Simulation summary

Bi1 Hf1 (P4/nmm, tetragonal)
functional: r2SCAN+D4
net transport spin polarization along the majority-spin direction: 0.00 %
r.m.s. velocity on the Fermi surface: 6.04 10⁵ m/s
plasma frequency for light polarized along a: 4.87 eV
unscreened plasma frequency along b: 4.87 eV
c-axis plasma frequency: 3.31 eV
ω_p,min over all directions: 3.31 eV

Ga2SiS (I-42d), temperature: 300
functional: Boltzmann equation in the hybrid HSE06
κ_l,avg (HSE06, T = 300 K): 12.2 W/m-K
min. principal κ_L (300 K, BTE, HSE06): 11.81 W/m-K
max/min LTC anisotropy at 300 K (DFT-HSE06 + BTE): 1.10
average phonon linewidth-to-frequency ratio at 300 K from the Boltzmann transport equation with HSE06: 1.55 %
coherence fraction κ_C/κ_L at 300 K (HSE06, BTE): 1.45 %

Ir2 Na1 O6 Pt1 (Cmmm, orthorhombic)
functional: DFT-PBEsol
cell volume per atom: 11 Å³ per atom

Cd1 Mg3 Te4 (Pmn2_1, orthorhombic)
functional: DFT-HSE06
formation enthalpy: -0.9 eV/atom

Sr4PdH3O3 (I4mm)
functional: r2SCAN+rVV10
cell volume per atom: 15 Å³ per atom

In5 S7 (C2/m, monoclinic)
functional: DFT-r2SCAN
r2SCAN λ⟨ω²⟩ with spin-orbit correction where applied: 122 meV²
logarithmic average phonon frequency ω_log in r2SCAN, including any spin-orbit correction: 11.9 meV

WRe3C2 (P63/mmc)
functional: DFT-PBEsol
net magnetization: 0.0 μ_B/atom

Cd1 Cl2 Pt1 Te2 (P-3m1, trigonal)
functional: r2SCAN+rVV10, without spin-orbit coupling, averaged at 300 K
direction-averaged hole mass: 1.18 m0

Ca2 O7 Ru2 (Ima2, orthorhombic)
functional: r2SCAN, with HSE06's ε∞
ω_max(Γ) with LO–TO splitting: 820 1/cm
greatest of the three principal refractive indices: 2.81

Mo1 N2 Ti1 (Pmmn, orthorhombic), spin-orbit: if heavy
functional: DFT-r2SCAN
electrical resistivity due to phonon scattering at 300 K in the direction of highest conductivity (r²SCAN plus any spin-orbit coupling correction): 22.37 micro-ohm cm
resistivity anisotropy ρ_max/ρ_min (r2SCAN, with any spin-orbit correction): 1.33
ρ_ph(77 K) from Ziman's formula (r2SCAN, with any SOC correction): 1.55 micro-ohm cm
d ln ρ_e-ph/dT at T = 300 K (r2SCAN, SOC-corrected where applicable): 0.475 % per K
electron transport relaxation time τ_tr at 300 K (Drude model, r2SCAN, incl. any SOC correction): 34.8 fs
plasma frequency (r2SCAN, with any SOC correction): 2.30 eV

Be1 Ni4 Si1 (P4mm, tetragonal)
functional: DFT-r2SCAN
calculated energy gap: 0.0 eV

Hg2 K1 O12 Sr2 V3 (I4_1/acd, tetragonal)
functional: DFT-HSE06
calculated direct band gap: 3.55 eV

Co1 Ge1 Ta1 (F-43m, cubic)
functional: DFT-HSE06
calculated direct band gap: 2.28 eV

B4 Hf1 V1 (Pbam, orthorhombic)
functional: DFT-HSE06
formation enthalpy: -0.8 eV/atom

SiTe2O8 (P-1)
functional: DFT-HSE06
cell volume per atom: 13 Å³ per atom

Al3 Hf2 Ir1 (P2_1/m, monoclinic), (001) surface plane
functional: DFT-r2SCAN
γ_surf: 1.8 J/m^2